Computed values

Calculations on a defect pair of an interstitial F atom and a substitutional Ga impurity at the Zr site in monoclinic ZrO<sub>2</sub> (P2<sub>1</sub>/c) (charge -1, spin 1/2, about C1 symmetry, nucleus: Zr with 7 O at 2.09 to 2.29 Å and 1 F at 2.15 Å, 2.22 Å from the atom with the most spin) with HSE06 (remark: this charge is never the stable one; the isotropic part lacks core polarization) yield an axial ⁹¹Zr hyperfine coupling b (A∥ = a + 2b) of 0.76 MHz.